CH$_{2}$/Ir(111) precovered with hfac at a density of 1.9 nm⁻², 1.61 nm² cell, hfac: hexafluoroacetylacetonate / rev-vdW-DF2 (remark: this method missed its lab check on clean surfaces; an adsorbed state may be short-lived; the clean surface's cell may differ in width) / adsorption energy difference from the bare surface (positive if weaker) 0.00 eV
germanium (100)-(2×1) with a single bromine on each dimer atom, etch step (*Ge)2(*GeBr)GeBr + Br(g) → Ge-Br-Ge, with the radical bridging the two atoms whose bond has parted (Br• breaking the Ge-Ge dimer bond), 1.28 nm² surface cell / rev-vdW-DF2//r2SCAN+rVV10 (remark: r2SCAN+rVV10 missed its lab check on barriers; a barrierless path may exist; semilocal DFT tends to lower or remove radicals' barriers; the saddle may be that of another motion; without the halogen atom's spin-orbit coupling) / energy of the TS referenced to the separated reactants -0.38 eV
hydroxylated m-HfO$_{2}$($\bar{1}$11) slab carrying 2.3 terminal OH and 2.3 bridging OH groups per square nanometre, reaction O-H* + GaMe3 → O-GaMe2* + CH4 (first ligand exchange), 1.31 nm² supercell / rev-vdW-DF2//r2SCAN+rVV10 (remark: not checked against measurements; other bonds change too) / ΔE$_{rxn}$ (separated reactants → separated products) -1.08 eV / ΔE$_{rxn}$ from separated reactants to products still adsorbed on the surface -1.31 eV / energy required to desorb the gaseous product 0.23 eV
gaseous RhOBr, name: bromooxorhodium / binary-encounter-Bethe (BEB) theory on G0W0 levels//ωB97X-D3(BJ) (remark: not checked against measurements) / maximum of the total ionization cross section σ$_{ion}$(E) for electron collisions 11.3 Å² / peak position of the electron-impact ionization cross section 76 eV
tetragonal (P42/nmc) HfO2 with Sr on 3.12% of the cation sites and Ta on 6.25% of the cation sites, stress-free, one quasi-random Hf29Ta2SrO64 cell / r2SCAN+rVV10 (remark: the tetragonal cell is distorted, and is tetragonal only on average) / average Born effective charge of Ta 6.28 e / average Born effective charge of Hf 5.27 e / average Born effective charge of Sr 2.58 e / average Born effective charge of O -2.62 e
cubic yttrium(III) oxide, Ca–H complex (Ca$_\text{Y}$–H$_\text{i}$), charge 0, C1 symmetry, local vibrational mode: the highest of 3, mainly a stretch of O-H / r2SCAN meta-GGA / ν$_{harm}$ 3427 cm^-1 / harmonic wavenumber with deuterium substituted for the hydrogen atom of the defect 2495 cm^-1 / harmonic vibrational frequency with ¹⁸O substituted for ¹⁶O at an O site 0.98 Å from the defect H atom 3416 cm^-1
Si–N bond scission by NH$_{4}$⁺/HF$_{2}$⁻ in water for the Si(NH$_{2}$)$_{2}$F-NHSiH$_{3}$ cluster model of silicon nitride, associative reaction path, 1 M etchant as a preformed complex, 3 added explicit waters / ωB97M-V/C-PCM//B3LYP-D4 (remark: this method missed its lab check) / ΔG(isolated reactants → H-transfer TS4) at 25 °C -43.4 kJ mol⁻¹ / Gibbs free energy of the fourth intermediate (adduct) relative to the separated reactants at 25 °C -55.3 kJ mol⁻¹ / ΔG(TS5) vs. separated reactants (H transfer, 25 °C) -19.8 kJ mol⁻¹ / Gibbs energy change from the separated reactants to the fifth intermediate (adduct) at 25 °C -50.2 kJ mol⁻¹ / ΔG‡ of the Si-N bond-breaking transition state TS6 with respect to the separated reactants at 25 °C -20.9 kJ mol⁻¹
GeSe$_{2}$ (amorphous), one CO molecule, at the bottleneck in one periodic cell, closest contact 2.56 Å between C of the gas and Se of the glass, opening centred 2.44 Å from the nearest atom of the undisturbed structure / rev-vdW-DF2 on r2SCAN+rVV10 geometries (remark: not checked against measurements; a learned potential made the glass; a lower path may be missing) / activation energy of permeability (peak of the lowest-barrier path across the glass, gas-phase reference) 0.74 eV